Simulation summary

When the reaction BuNH2 → C4H10N* + H* (by N-H scission; BuNH2 = butylamine) on bare Ru(0001) (1.01 nm² cell, gas at 10 Pa) is calculated with transition-state theory on optB88-vdW//r2SCAN+rVV10 (remark: r2SCAN+rVV10 missed its lab check on sticking probabilities; assumes that the H is carried off; with estimated vibrations), the log10 of the net turnover frequency in s⁻¹ at 150 °C, neglecting competing reactions is -0.5, the log10 of the net turnover frequency in s⁻¹ at 250 °C, neglecting competing reactions is 2.0, the log10 of the net turnover frequency in s⁻¹ at 350 °C, neglecting competing reactions is 2.8 and the log10 of the net turnover frequency in s⁻¹ at 450 °C, neglecting competing reactions is 2.3.

When SiMe2(NMe2)2 adsorbed on fluorinated monoclinic HfO2(-111), with 18.3 F per nm² (molecularly adsorbed at 0.76 per nm²) is calculated with r2SCAN+rVV10 (remark: not checked against measurements; the surface is metastable, as it has a lower form; a bond of the surface opens), the binding energy to the surface (negative if bound) is -1.82 eV.

We ran scalar-relativistic Hartree-Fock on an isolated Ni⁰–Au⁰ atom pair (vs. Ecm, classical scattering on the repulsive part of V(r), lowest state found) (remark: not checked against measurements) and found that its diffusion cross-section Q⁽¹⁾ at E = 100 eV is 4.58 Å², its diffusion cross-section Q⁽¹⁾ at E = 300 eV is 2.87 Å², its diffusion cross-section Q⁽¹⁾ at E = 1000 eV is 1.63 Å² and its diffusion cross-section Q⁽¹⁾ at E = 3000 eV is 0.917 Å².

When *CHCHCHCO → *CCHCHCO + *H over Rh(111) is calculated with harmonic transition-state theory on rev-vdW-DF2 (remark: this method missed its lab check on barriers), the log10(k1/s⁻¹), forward step, T = 200 °C is 10.9, the log10(k1/s⁻¹), forward step, T = 300 °C is 11.3, the log10(k1/s⁻¹), forward step, T = 400 °C is 11.6 and the log10 of the reverse reaction rate per site in s⁻¹ at unit coverages and 300 °C is 8.0.

We ran r2SCAN on In3Mg (No. 221) and found that its cell parameter a is 4.598 Å. Experimentally, it has a = 4.6 Å (L1_2 (AuCu3 type)).

We ran r2SCAN on an In atom (with a share of the trapped electrons; neighbours O at 2.07, 2.15 and 2.27 Å; nearest metal Ga at 2.70 Å; 2.58 Å from the defect) at interstitial H (charge -1; as a hydroxyl; nearest metals In at 2.6 Å, Ga at 2.6 Å, In at 2.6 Å, Ga at 2.9 Å and Ga at 3.3 Å) in a-In–Ga–Zn–O with cation ratio In:Ga:Zn = 1:2:1 (remark: such values missed their lab check, which had only other elements; a learned potential made the glass; metals trap two of the electrons, and in HSE06 such forms are almost never as stable as charge +1; includes a lasting rearrangement of the glass) and found that its quadrupole coupling constant C_Q of ¹¹⁵In is -451 MHz and its electric-field-gradient (EFG) asymmetry η is 0.49.

When an O atom (neighbours Ga at 1.82 Å (which has 5 O), Ga at 1.88 Å (5 O), Zn at 1.92 Å (4 O); 3.46 Å from the defect) at interstitial H (charge -1; as H on metal; nearest metals In at 1.9 Å, In at 2.3 Å, Ga at 3.2 Å, In at 3.2 Å and In at 3.3 Å) in amorphous InGaZnO4 of low density (5.53 g/cm³) is calculated with LAK on r2SCAN geometries (remark: such values missed their lab check; a learned potential made the glass; usually not the lowest form at this charge), the ¹⁷O quadrupole coupling constant (C_Q) is 4.67 MHz and the electric-field-gradient (EFG) asymmetry η is 0.38.

When GaEt3 adsorbed on β-Si3N4(0001) with 6.0 OH and 6.0 NH per nm² (coverage 0.67 per nm², intact) is calculated with HSE06-D3//r2SCAN+rVV10 (remark: not checked against measurements; the surface is metastable, as it has a lower form), the binding energy to the surface (negative if bound) is -0.93 eV.

When N_O in amorphous In-Ga-Zn-O (In:Ga:Zn = 1:1:2) (O site originally coordinated by Ga (1.90 Å), two Zn (2.08 and 2.25 Å) and In (2.09 Å)) is calculated with HISS (remark: a learned potential made the glass; not checked against measurements, and a related check on crystals missed; a single hole may be bound too weakly; one site in one model), the E_CBM - E(0/+) is 1.86 eV, the E_CBM - E(-/0) is 1.98 eV, the E(0/+) - E_VBM is 1.50 eV and the E(-/0) - E_VBM is 1.39 eV.

We ran PBE0-D4//rev-vdW-DF2 on solid C3H6Cl6Ge3 (SMILES [Cl][Ge]1([Cl])[CH2][Ge]([Cl])([Cl])[CH2][Ge]([Cl])([Cl])[CH2]1) (hypothetical P-1 molecular crystal with 2 formula units in the primitive cell, packing taken from the Si analog) (remark: the same calculation in rev-vdW-DF2 missed its lab check on differences between like compounds; melting and decomposition are ignored) and found that its log10 VP (Pa, 25 °C) is -3.1, its log10 VP (Pa, 75 °C) is -0.4, its log10 VP (Pa, 125 °C) is 1.7, its log10 VP (Pa, 175 °C) is 3.3 and its sublimation temperature T_sub at a vapour pressure of 1 mmHg is 410 K.

We ran PW6B95-D3(BJ)//ωB97X-D3(BJ) on the gas-phase reaction HfCpCl3 + SiH(OSiH3)3 → Hf(Si(OSiH3)3)CpCl2 + HCl (second reactant: a molecular model of a hydride; surface modeled: silica) (remark: not checked against measurements; the saddle lies below the separated products; another of the model's groups binds in the highest saddle, which may lie too low) and found that its activation enthalpy at 298 K relative to the separated reactants on the singlet surface is 183.7 kJ/mol.

When HfCl4 adsorbed on a full inhibitor layer of acetic acid (bound by AcOH + OH* → C2H3O2* + H2O; 3.4 per nm²) on a-SiO2 (4.1 OH/nm²) (cell footprint 1.45 nm²) is calculated with r2SCAN+rVV10 (remark: not checked against measurements; one patch of a glass that a learned potential made; the slab has a lower form), the molecular adsorption energy (negative if bound) is -1.36 eV.